Computed values

r2SCAN+rVV10 run on K2AuInI6 (#146) finished: formation energy per atom = -0.88 eV atom⁻¹
r²SCAN run on Sc2Co2Sn (#65) finished: density of states at the Fermi energy = 0.42 per eV per atom